Calculated properties

AuPd<sub>2</sub>RhMg<sub>4</sub> (R-3m), neutral V<sub>Au</sub> center, 32-atom cell, chemical potentials of the pure elements | PBEsol | formation energy E<sub>f</sub> 1.37 eV